Calculated properties

Calculations on ScAl2In3N6 (C2/m) with PBEsol yield a mean electron mass of 0.20 m_e.

With PBE, we obtain for Se substituting for Cl (site 2 of 3) in Cs6Cl5Br (Cmmm) (10% Se) a net spin moment of the cell of 1.002 μB and a largest spin moment on one atom of 0.483 μB.

With revPBE, we obtain for Ti$_{2}$HfN$_{2}$O(110) surface (I4mm, tetragonal) (thickness t = 6.5 Å) a work function of 1.73 eV.

With LDA, we obtain for the $\mathrm{Va_{W}}$ (q = 0) defect in a sheet of Mo$_{2}$WS$_{6}$ (36-atom simulation cell) an electron affinity of 5.72 eV.